Computed values

* trigonal Ca<sub>3</sub>Cu<sub>2</sub>Ni<sub>2</sub>As<sub>4</sub> (space group P-3m1), Ti substituting for Ca (next to 6 As and 6 Cu), 1 in 9: r2SCAN meta-GGA electronic DOS in a window of about ±0.4 eV centered on the Fermi energy 0.418 states/eV per atom, spin polarisation near the Fermi level 15.26 %, total spin moment per cell 1.209 μB, maximum local spin moment 1.314 μB
* CaMg6Y (space group P-6m2): GGA-PBEsol electronic DOS in a window of about ±0.4 eV centered on the Fermi energy 0.713 states/eV per atom
* Np4SO3 (space group Pm-3m), Ta substituting for Np (next to 4 O and 2 S), 25% Ta: r2SCAN meta-GGA (remark: doubtful) electronic DOS in a window of about ±0.4 eV centered on the Fermi energy 0.674 states/eV per atom, spin polarisation near the Fermi level 44.12 %
* RhAu2Bi4 (space group C2/m), neutral Au vacancy (next to 6 Bi and 2 Rh), 28-atom cell: HISS electronic DOS in a window of about ±0.4 eV centered on the Fermi energy 0.383 states/eV per atom
* UFe8Al4 intermetallic (space group I4/mmm, no. 139), Co(Fe) defect (site 2 of 2), Co doping level: 12.5%: BEEF-vdW (remark: doubtful) electronic DOS in a window of about ±0.4 eV centered on the Fermi energy 0.995 states/eV per atom, spin polarisation near the Fermi level -24.47 %, maximum local spin moment 2.084 μB
* monoclinic La<sub>2</sub>Ni<sub>2</sub>Ga (space group C2/c): BEEF-vdW electronic DOS in a window of about ±0.4 eV centered on the Fermi energy 0.774 states/eV per atom
* cubic RuIr<sub>3</sub> (space group Pm-3m): r2SCAN meta-GGA electronic DOS in a window of about ±0.4 eV centered on the Fermi energy 0.858 states/eV per atom
* cubic Nb<sub>3</sub>Ru (space group Pm-3n), Ta substituting for Nb, 1 in 24: r²SCAN+SOC electronic DOS in a window of about ±0.4 eV centered on the Fermi energy 0.694 states/eV per atom
* tetragonal SrPdAgGe<sub>2</sub> (space group I-4m2): r²SCAN+D3(BJ) electronic DOS in a window of about ±0.4 eV centered on the Fermi energy 0.416 states/eV per atom
* A15 Nb<sub>3</sub>Ir: HISS (remark: doubtful: the average over energy may be far from the value at the Fermi level itself, and can even change the other way) electronic DOS in a window of about ±0.4 eV centered on the Fermi energy 0.412 states/eV per atom
* tetragonal Mn<sub>2</sub>Fe<sub>2</sub>Co (space group I4/mmm), Mg substituting for Mn, 1 in 10: r2SCAN meta-GGA (remark: doubtful) electronic DOS in a window of about ±0.4 eV centered on the Fermi energy 0.506 states/eV per atom, spin polarisation near the Fermi level 17.21 %, total spin moment per cell 50.83 μB, maximum local spin moment 3.357 μB
* orthorhombic Co<sub>3</sub>Pt<sub>2</sub>Cu<sub>3</sub> (space group Pmmm): r2SCAN meta-GGA electronic DOS in a window of about ±0.4 eV centered on the Fermi energy 0.537 states/eV per atom, spin polarisation near the Fermi level -56.50 %, maximum local spin moment 2.080 μB
* Cu2C3S3 (space group P-1), Ge substituting for C (site 3 of 3), 1 in 12: r2SCAN meta-GGA (remark: doubtful: the average over energy may be far from the value at the Fermi level itself, and can even change the other way) electronic DOS in a window of about ±0.4 eV centered on the Fermi energy 0.217 states/eV per atom
* trigonal Zr<sub>6</sub>CN<sub>2</sub> (space group P-31m), neutral C interstitial, 27-atom cell: r²SCAN+D3(BJ) electronic DOS in a window of about ±0.4 eV centered on the Fermi energy 0.586 states/eV per atom
* A15 Nb<sub>3</sub>Al (space group Pm-3n), Mg substituting for Nb, 1 in 24: GGA-PBEsol electronic DOS in a window of about ±0.4 eV centered on the Fermi energy 1.059 states/eV per atom
* cubic Pd<sub>6</sub>BiO<sub>8</sub> (space group Fm-3m), neutral Bi on the Pd site, 30-atom cell: HSE06 hybrid DFT electronic DOS in a window of about ±0.4 eV centered on the Fermi energy 0.154 states/eV per atom
* tetragonal Ba<sub>2</sub>MgZn<sub>3</sub>Si<sub>4</sub> (space group P-4m2), Pb substituting for Si (site 1 of 3), 5% Pb: rMS-RPBEl (remark: doubtful) electronic DOS in a window of about ±0.4 eV centered on the Fermi energy 0.207 states/eV per atom
* tetragonal La<sub>5</sub>In<sub>2</sub>As (space group I4/mcm): vdW-DF2 electronic DOS in a window of about ±0.4 eV centered on the Fermi energy 1.054 states/eV per atom
* hexagonal ScAuZn (space group P-62m): optB88-vdW electronic DOS in a window of about ±0.4 eV centered on the Fermi energy 0.670 states/eV per atom
* monoclinic ZrNbTe<sub>4</sub> (space group C2/m), neutral Te on the Nb site, 36-atom cell: HSE06+D3(BJ) electronic DOS in a window of about ±0.4 eV centered on the Fermi energy 0.372 states/eV per atom
* Cu3Au-type Ni<sub>3</sub>In: rMS-RPBEl electronic DOS in a window of about ±0.4 eV centered on the Fermi energy 0.733 states/eV per atom, spin polarisation near the Fermi level -47.10 %, maximum local spin moment 0.349 μB
* hexagonal Ba<sub>2</sub>PdCuP<sub>2</sub> (space group P-6m2): N12 (remark: doubtful) electronic DOS in a window of about ±0.4 eV centered on the Fermi energy 0.312 states/eV per atom
* hexagonal Zr<sub>2</sub>BTe (space group P6<sub>3</sub>/mmc), neutral Zr vacancy defect, 32-atom cell: MS-PBEl electronic DOS in a window of about ±0.4 eV centered on the Fermi energy 0.472 states/eV per atom
* tetragonal Sc<sub>4</sub>PdGa<sub>3</sub> (space group P4/mmm), neutral Sc on the Ga site (site 2 of 2), 32-atom cell: GGA-PBEsol electronic DOS in a window of about ±0.4 eV centered on the Fermi energy 0.745 states/eV per atom
* trigonal Ti<sub>3</sub>Ta<sub>3</sub>V<sub>2</sub>C<sub>4</sub> (space group P3m1): optPBE-vdW electronic DOS in a window of about ±0.4 eV centered on the Fermi energy 0.715 states/eV per atom, spin polarisation near the Fermi level 13.83 %, maximum local spin moment 1.370 μB
* trigonal Hf<sub>3</sub>Zr<sub>2</sub>Se<sub>7</sub>Te<sub>3</sub> (space group P3m1), I substituting for Se (site 6 of 7), 1 in 21: HSE06+D3(BJ) electronic DOS in a window of about ±0.4 eV centered on the Fermi energy 0.182 states/eV per atom
* trigonal ScTiIr (space group P31m), Hf substituting for Ti, 1 in 9: BEEF-vdW electronic DOS in a window of about ±0.4 eV centered on the Fermi energy 1.070 states/eV per atom
* Ni4Cu3Al7 (space group Amm2), Zn substituting for Ni (site 3 of 4), 25% Zn: r2SCAN meta-GGA electronic DOS in a window of about ±0.4 eV centered on the Fermi energy 0.281 states/eV per atom
* trigonal In<sub>8</sub>N<sub>5</sub>As<sub>3</sub> (space group P3m1): v2-sregTM electronic DOS in a window of about ±0.4 eV centered on the Fermi energy 0.095 states/eV per atom
* rhombohedral Ta<sub>4</sub>Cr<sub>9</sub> (space group R-3m), neutral C in an interstitial position, 52-atom cell: OFR2 electronic DOS in a window of about ±0.4 eV centered on the Fermi energy 0.875 states/eV per atom
* orthorhombic La<sub>5</sub>Ru<sub>2</sub>Ga (space group Fmmm), Ca substituting for La (site 1 of 3), 1 in 20: GGA-PBEsol electronic DOS in a window of about ±0.4 eV centered on the Fermi energy 0.887 states/eV per atom
* orthorhombic In<sub>3</sub>Ga<sub>3</sub>PSb<sub>5</sub> (space group Pmm2), neutral In vacancy defect (next to 4 Sb), 24-atom cell: r²SCAN+SOC electronic DOS in a window of about ±0.4 eV centered on the Fermi energy 0.323 states/eV per atom